First-principles data

alpha-aluminum(III) oxide (No. 167), rhenium at the aluminum position, charge +2, spin 1, about C1 symmetry, nucleus: Al with 6 O at 1.84 to 1.96 Å, 3.33 Å from the atom with the most spin, the higher in axial coupling's size of 2 such | DD-PBE0 on HSE06 geometries | quadrupole coupling eQVzz/h of ²⁷Al: -1.96 MHz | net spin on the atom (in its Voronoi cell): 0.006 electrons
clean Al(111), Mo atom (in F4Mo; bonded to 4 F, and to Al of the surface) of reacted MoF6 (split into F4Mo (on Al) and 2 × F (on Al)), coverage = 0.91/nm2 | r²SCAN on r²SCAN+rVV10 geometries (remark: other products may be lower) | Bader charge of Mo (ground state): 0.52 e | Bader charge of Mo (with the core hole, counting its charge): 0.34 e | adsorbate's gain of Bader electrons with the core hole (which overstates the charge transfer): 1.10
bimolecular gas-phase exchange HfH3(CH3O) + SiH4 → HfH4 + SiH3OCH3 | CCSD(T)//ωB97X-D3(BJ) (remark: not checked against measurements; the saddle lies below the separated products; its basis overbinds saddles with such heavy atoms, so the barrier is probably too low) | activation enthalpy at 298 K (from separated reactants, singlet path): 69.8 kJ/mol
dissociation of adsorbed Al(C2H5)Cl into Al(C2H5)* and Cl* on Al-terminated Ni2Al3(10-11) | r²SCAN+rVV10//rev-vdW-DF2 (remark: the same calculation in rev-vdW-DF2 missed its lab check) | activation barrier from the adsorbed reactant: 0.07 eV
amorphous InGaZnO_x (In/Ga/Zn molar ratio 1/4/1), Zn atom (bonded to 5 O; 3.00 Å from the defect) at interstitial H (charge +1; as a hydroxyl; nearest metals Ga at 2.4 Å, Ga at 2.4 Å, Ga at 2.8 Å, Zn at 3.0 Å and Ga at 3.1 Å) | r²SCAN (remark: such values missed their lab check; a learned potential made the glass; the sign means little, as η is near 1) | quadrupole coupling C_Q of ⁶⁷Zn: -28.4 MHz | field-gradient asymmetry η: 0.97
hexagonal gallium mononitride, interstitial hydrogen atom neighboring aluminum at the gallium position, net magnetization 1 μB (q = 0), 0 μB (q = -1) | DD-r²SCAN + one-dimensional multiphonon theory with HSE06 coupling (remark: one charge is never the lowest (negative U); the pair isn't bound at some charges; from an extrapolated curve; other routes probably dominate; such values missed their lab check badly, and real capture can be far faster) | direct multiphonon capture cross-section at 300 K (hole capture at charge -1): 1.2e-18 cm²
Mo(acac)3* -> Mo(acac)2* + acac* on Mo(110), CO precoverage 8.0 per nm², 1.75 nm² cell, acac: acetylacetonate | harmonic transition-state theory on optB88-vdW//rev-vdW-DF2 (remark: the same calculation in rev-vdW-DF2 missed its lab check on clean surfaces' barriers; a lower path may have been missed; any barrier to entering the layer is left out; may be too fast, as any rise to the separated fragments isn't counted) | log10 of the reaction probability per collision from the gas (300 °C, if the layer doesn't block it): 0.0
a-In-Ga-O (cation ratio In:Ga = 1:5), O atom (bonded to 3 Ga; 2.79 Å from the defect) at an O vacancy (charge +2; the missing O was bonded to 2 Ga; nearest metals Ga at 2.7 Å, Ga at 2.7 Å, Ga at 2.9 Å, Ga at 2.9 Å and Ga at 3.4 Å) | r²SCAN (remark: not checked against measurements; a learned potential made the glass; includes a lasting rearrangement of the glass; without the cell's charged background, about 0.2 eV higher per unit of positive charge; with the core hole its sign may differ) | initial-state O 1s binding-energy shift (relative to its element's mean in the defect-free film): 0.24 eV | initial-state O 1s binding-energy shift (relative to the same atom without the defect): -0.13 eV
amorphous SiBCN with 8% H (modelled as Si28B24N54C8H10), reaction Si-N + HBr → Si-Br + H-N of one molecule with one Si-N bond, at one 1.77 Å bond picked for a low transition state and for a low product, with the attacked Si bonded to 3 N and 1 C, and the leaving N to 1 H, 1 B and 1 Si at angles of 108° and 146° to the bond | r²SCAN+rVV10 (remark: the glass is a bond-switching model; other bonds change too; this glass's gap and easiest reactions may be those of defects; the molecule splits at another bond first) | zero-point correction to the reaction energy (from the free gas and the empty glass): 0.23 eV
titanium disilicide (No. 63), magnesium interstitial migration, a < c < b | optB86b-vdW on r²SCAN geometries (remark: not checked against measurements) | migration barrier (along [100]): 1.21 eV | migration barrier (within the (010) plane): 1.27 eV | migration barrier (in all three dimensions): 1.77 eV | solution energy at the highest saddle (against bulk Mg): 5.98 eV
As• site back-bonded to two Ga and one As, near the interface of Al2O3 grown on As-terminated GaAs(001), 1.6 Å into the GaAs from interface 2, the lower As-terminated (001) face of GaAs against Al2O3, total charge 0, reaction: among the atoms of As-H + HF, a step that breaks As-H, As-H, Ga-As and Al-F and forms As-As, As-H, Ga-H, Al-F, O-Al and Al-F | RPBE (remark: one path at one site in one model; an end point may not be fully relaxed; not checked against measurements) | energy of the final state relative to the neutral passivated site alone and HF in the gas: -0.49 eV
gas-phase dissociative electron attachment e⁻ + MoCl3(NCMe)2 → MoCl2(NCMe)2⁻ (rearranged) + Cl, NCMe: acetonitrile | B2GP-PLYP-D3(BJ)//ωB97X-D3(BJ) (remark: not checked against measurements) | thermochemical threshold energy at 0 K: 1.41 eV
clean Co(0001), surface Co atom (bonded to 9 Co, and to B of the adsorbate; level with the adsorbate-free surface's top heavy atom) beside the adsorbed product of the step BH3 → BH2* + H*, coverage = 1.19/nm2 | RPBE ΔSCF on r²SCAN+rVV10 geometries (remark: its lab check passed, but had no case like this; its calibration, in a metal, may not carry over; the product may have lower forms; about the mean of a spin-split line) | core-level Co 2p3/2 binding energy (from the Fermi level, calibrated to one measured line): 778.21 eV
a-Ga-Zn-O (cation ratio Ga:Zn = 2:1), O atom (bonded to 2 Ga and 1 Zn; 2.91 Å from the defect) (the higher in coupling of 2 such) at an O vacancy with two H 3.4 and 5.8 Å away (charge +2; as one H on metal and a hydroxyl; the missing O was bonded to 2 Ga and 1 Zn; the metals nearest to the vacant site are Ga at 1.7 Å, Ga at 2.0 Å, Zn at 2.2 Å, Ga at 3.3 Å and Zn at 3.4 Å) | r²SCAN (remark: such values missed their lab check; a learned potential made the glass; includes a lasting rearrangement of the glass) | quadrupole coupling C_Q of ¹⁷O: 5.77 MHz | field-gradient asymmetry η: 0.55
NiAl (Pm-3m), Ca migration by the vacancy mechanism, on Al's site, paired with a vacancy of Al, rich limits set by the pure elements or spontaneous vacancies, ignoring other compounds | PBEsol on r²SCAN geometries (remark: the same calculation in r2SCAN missed its lab check; diffusion in real samples may be far faster) | activation energy of diffusion with equilibrium vacancies (Ni-rich): 2.57 eV | activation energy of diffusion with equilibrium vacancies (Al-rich): 3.69 eV
third transition state in the aqueous cleavage of the Si-O bond of SiF3-OZr(OH)3 (a cluster model of a silicate of Zr) by acid hydrolysis with H3O⁺, 3 further explicit waters, etchant at 1 mol/L, associative path; at this point: Si-O breaks | B3LYP-D4/C-PCM | Si-O distance (bond to the leaving group): 2.496 Å | magnitude of the imaginary frequency: 94 cm-1
Al2SbAs (No. 115), fluorine at the arsenic position, alloy with ordered site occupancies | r²SCAN+rVV10 with HSE06 band edges (remark: spin-orbit coupling matters here, and is left out) | transition level above valence band (+2/0): 0.36 eV | transition level below conduction band (+2/0): 0.98 eV
the reaction Pt(CH3)3(Cp)* → Pt(CH2)(CH3)2(Cp)* + H* on Si-terminated PtSi(011) (axes b < a < c) precovered with 15.8 Si per nm², 1.58 nm² cell | harmonic transition-state theory on r²SCAN+rVV10//rev-vdW-DF2 (remark: the same calculation in rev-vdW-DF2 missed its lab check on clean surfaces' barriers; the search may have missed a lower arrangement of the layer; may be too fast, as any rise to the separated fragments isn't counted) | log10 of the forward rate constant in s⁻¹ (200 °C): -6.9 | log10 of the forward rate constant in s⁻¹ (300 °C): -3.5 | log10 of the forward rate constant in s⁻¹ (400 °C): -1.1 | log10 of the reaction probability per collision from the gas (300 °C): -15.9
4H-carborundum, molybdenum at the silicon position, 4H polytype, quasi-cubic (k) Si site, charge state +1, 1 unpaired electron, no free-carrier scattering, 1×10²⁰ cm⁻³, 300 K, RTA | HSE06 (partly with r²SCAN force constants) + T-matrix and Boltzmann transport (remark: the same calculation in r2SCAN missed its lab check on dopants that give free carriers; the defect's scattering is probably a little low; leaves out scattering by the defect's spin or reorientation; rough, as its electronic state depends on the k-points; the force constants are rough) | phonon frequency (below which 50% of the heat is carried): 2.4 THz | phonon mean free path (below which 50% of the heat is carried): 1600 nm
hydroxylated monoclinic HfO2(-111), with 2.3 terminal OH and 2.3 bridging OH per nm², band of the umbrella of CH3 bonded to C (2 modes per cell) at the reacting site after the step O-H* + GaEt3 → O-GaEt2* + C2H6, 1.3 nm² cell | r²SCAN+rVV10 (remark: such values missed their lab check in r2SCAN+rVV10; the product may have lower forms) | harmonic wavenumber (intensity-weighted mean): 1385 cm-1
adsorbed Si3H8 on CoSi(100) (mixed Co/Si termination, Cl precoverage 8.5 nm⁻²), 1.17 nm² surface supercell | optB88-vdW//rev-vdW-DF2 (remark: the same calculation in rev-vdW-DF2 missed its lab check on clean surfaces; the surface itself rearranges; it may split as it lands) | adsorption energy (negative if bound): -0.56 eV
gaseous ZnCl2(SMe2), name: dichloro(dimethyl sulfide)zinc | binary-encounter-Bethe (BEB) theory on G0W0 levels//ωB97X-D3(BJ) (remark: not checked against measurements) | total electron-impact ionization cross section at 12 eV: 0.635 Å² | total electron-impact ionization cross section at 15 eV: 2.93 Å² | total electron-impact ionization cross section at 20 eV: 7.16 Å² | total electron-impact ionization cross section at 30 eV: 13.3 Å² | total electron-impact ionization cross section at 50 eV: 18.3 Å² | total electron-impact ionization cross section at 70 eV: 19.3 Å²
gas-phase DEA of LaCl3·py with loss of a neutral chlorine atom to give [LaCl2·py]⁻, py: pyridine | PBE0-D3(BJ)//ωB97X-D3(BJ) (remark: not checked against measurements) | thermochemical threshold energy at 0 K: 3.20 eV
zinc-blende gallium monoarsenide (No. 216), platinum at the gallium position, charge 0, spin 3/2, about Td symmetry, nucleus: Ga with 4 As at 2.45 Å, 6.94 Å from the atom with the most spin, mean of 12 alike | r²SCAN on HSE06 geometries (remark: the ground state is unsure) | net spin on the atom (in its Voronoi cell): 0.000 electrons